Computed values

Bi2Te3 (R-3m) was studied in LDA, where its energy of formation equals -0.21 eV per atom. Experimentally, Bi2Te3 (R-3m) has a formation enthalpy of -77.4 kJ/mol (298 K).
K5LiSe3 (P-62m) was studied in PBEsol, where its energy of formation equals -0.99 eV per atom.
SrEuRu4Al6 (P6/mmm) was studied in MACE-MPA-0 (machine-learned potential), where its energy of formation equals -0.41 eV per atom.
Within MACE-MPA-0 (machine-learned potential), Cu2InScO4 (P2/m) is found to have an energy of formation of -1.87 eV per atom.
Within PBE, NbMoN2Br2 (P-6m2) (remark: doubtful: it includes the strain energy of another functional's geometry) is found to have an energy of formation of 0.07 eV per atom.
Within PBE, YbTlSSe (R3m) (remark: doubtful) is found to have an energy of formation of -1.09 eV per atom.
Ir4SiGe (P-6m2) was studied in revPBE (remark: doubtful: it includes the strain energy of another functional's geometry), where its energy of formation equals -0.11 eV per atom.
Within PET-OMAD-S (machine-learned potential), β-Ge3N4 (P63/m) is found to have an energy of formation of -0.20 eV per atom. Measurements on Ge3N4 (phase not stated) find a formation enthalpy of -61.9 kJ/mol, or -0.0917 eV/atom (298 K).
SnSi4C3Ge2 (R3m) was studied in r2SCAN (remark: doubtful: it includes the strain energy of another functional's geometry), where its energy of formation equals 0.13 eV per atom.
Within PBEsol, K2Be2AsBi (P-6m2) is found to have an energy of formation of -0.17 eV per atom.
Within PBE, HfTiGe2Si2 (F222) is found to have an energy of formation of -0.44 eV per atom.
Ta3NbIr4 (I4/mmm) was studied in SevenNet-l3i5 (machine-learned potential), where its energy of formation equals -0.55 eV per atom.
ZrPdPb2 (P4/nmm) was studied in PET-MAD-S 1.6 (machine-learned potential), where its energy of formation equals -0.33 eV per atom.
AuAgSn2In2 (P-6m2) was studied in SCAN (remark: doubtful: it includes the strain energy of another functional's geometry), where its energy of formation equals 0.10 eV per atom.
Within PW91, Co3PtGeSi3 (R3) (remark: doubtful: it includes the strain energy of another functional's geometry) is found to have an energy of formation of -0.36 eV per atom.
Within MACE-MPA-0 (machine-learned potential), MgHg4S5 (R3m) is found to have an energy of formation of -0.39 eV per atom.
Sn3Ge3N8 (Pm) was studied in LDA (remark: doubtful: it includes the strain energy of another functional's geometry), where its energy of formation equals -0.17 eV per atom.
Within PBE, Pb3S2Te (Cmmm) (remark: doubtful: it includes the strain energy of another functional's geometry) is found to have an energy of formation of -0.40 eV per atom.
LaYAl2O6 (R32) was studied in r2SCAN (remark: doubtful: it includes the strain energy of another functional's geometry), where its energy of formation equals -3.66 eV per atom.
TaNbC2 (P-6) was studied in PET-OMat-S (machine-learned potential), where its energy of formation equals -0.13 eV per atom.
RuIr3Sn4 (R3) was studied in PET-OMat-S (machine-learned potential), where its energy of formation equals -0.08 eV per atom.
Within PET-OMAD-S (machine-learned potential), Sr6N2BiSb (Fm-3m) is found to have an energy of formation of -0.98 eV per atom.
Within r2SCAN, ZrTi2VO8 (Cm) is found to have an energy of formation of -3.25 eV per atom.
Within MACE-MPA-0 (machine-learned potential), InGa2AlO6 (Cm) is found to have an energy of formation of -2.20 eV per atom.
Pb2ZrSnO6 (P4/mmm) was studied in PBEsol, where its energy of formation equals -2.01 eV per atom.
Ti2GeSi3 (Amm2) was studied in PW91 (remark: doubtful: it includes the strain energy of another functional's geometry), where its energy of formation equals -0.27 eV per atom.
NbTa3Si4 (Pmmm) was studied in r2SCAN, where its energy of formation equals -0.26 eV per atom.
MoReS4 (Cm) was studied in PET-OMat-S (machine-learned potential) (remark: doubtful: it includes the strain energy of another functional's geometry), where its energy of formation equals -0.61 eV per atom.
GaAl2N3 (Cm) was studied in PBE (remark: doubtful: it includes the strain energy of another functional's geometry), where its energy of formation equals -1.07 eV per atom.
LiCu3In2 (P63/mmc) was studied in MACE-MPA-0 (machine-learned potential), where its energy of formation equals 0.07 eV per atom.
Within PBEsol, InCu2 (P-3m1) is found to have an energy of formation of 0.24 eV per atom. Experimentally, InCu2 (η, P63/mmc) has a formation enthalpy of -24 kJ/mol, or -0.0829 eV/atom.
Mo3WS8 (P-6m2) was studied in PBE (remark: doubtful: it includes the strain energy of another functional's geometry), where its energy of formation equals -0.86 eV per atom.